Crystal	Symmetry	Theory	Bandwidth of hyperbolic dispersion [eV]	Absorptive part ε2 of the interband dielectric function averaged from 800 to 2500 nm
Cu3RhY2	Fmmm, #69	r²SCAN	0.00	33
BiHg3Li4	I4/mmm, #139	r²SCAN	0.09	39
La6MgIn5	Cmmm	r²SCAN	0.00	36
Ni4Zn	R-3m	r²SCAN	0.00	48
Pd2CaSiAs	I4mm, #107	r²SCAN	0.00	20
BaAgAu	P-6m2	r²SCAN	0.00	18
Zr3Y	Cmcm, #63	r²SCAN	0.00	42
SnTe3	Cmcm, #63	r2SCAN+rVV10	0.00	28
InAgLa2	Pmm2, #25	r²SCAN	0.00	40
AuCuCa2	P2_1/m, #11	r²SCAN	0.00	25
Ag2PdLa2	Amm2, #38	r²SCAN	0.00	35
YCeLa2N4	P2/m, #10	r²SCAN	0.00	8.5
Ga3Pd2La3	P-62m, #189	r²SCAN	0.00	43
Ni5BaGe3	Cmcm, #63	r²SCAN	0.00	41
Sr3Zn3Al2	Cmcm	r²SCAN	0.00	32
Co3Fe3Si2	R3m, #160	r²SCAN	0.00	7.3
Ga4AuPt2	C2/m, #12	r²SCAN	0.00	33
Sn2Mn3Ge	P6/mmm, #191	r²SCAN	0.00	24
Fe6ZnGe	P-6m2	r²SCAN	0.00	39
In2Ni4YLa	Pmm2, #25	r²SCAN	0.00	44
Ga4AgCa	Cmcm, #63	r²SCAN	0.00	74
Cu4BaS4	I4/m, #87	r²SCAN	0.00	12
Al4RhSc5	P4/mmm, #123	r²SCAN	0.00	20
GaCoMg	Imma, #74	r²SCAN	0.00	30
CaEuPb2	P4/mmm	r²SCAN	0.00	35
BiPd4Mg3	R-3m, #166	r²SCAN	0.00	39
AlAu2Sr	Pnma, #62	r²SCAN	0.00	43
BaPdCuGe2	I-4m2	r²SCAN	0.00	14
Mg5Ag2Ga	Pbam	r²SCAN	0.00	77
AlNi3Hf2	P6_3/mmc, #194	r²SCAN	0.00	51
In7Sn4Bi	C2/m	r²SCAN	0.00	65
Zn5Pt6Mg	Immm, #71	r²SCAN	0.00	14